Calculated properties

bare Ru(0001), reaction nPrCOOH → C4H7O2* + H* (by O-H scission; nPrCOOH = butanoic acid), 1.01 nm² cell; RPBE//r2SCAN+rVV10 (remark: not checked against measurements); annealed-surface reaction energy, separated reactants to adsorbed products: -0.83 eV
splitting of an adsorbed C2H4 molecule into 2 CH2 adspecies on Mo(321); optB88-vdW//rev-vdW-DF2 (remark: not checked against measurements); reaction energy with each species adsorbed separately: 0.07 eV